DFT results

Crystal  Symmetry  System  Functional  Remark  Segregation energy per Cd atom from the bulk to the relaxed fracture surface (negative for an embrittler) [eV]  Relative change in relaxed W_sep vs. the pure crystal [%]
cubic Mo  Im-3m  (100) cleavage through a layer of substitutional Cd on Mo sites, Γ_Cd = 2.52 nm⁻² (1 per 4 primitive 2D cells), cell charge q = 0, cleaved between atomic planes spaced by 1.58 Å  r2SCAN  this method missed its lab check; r2SCAN probably overstates the clean faces' magnetism  -3.05  -18.1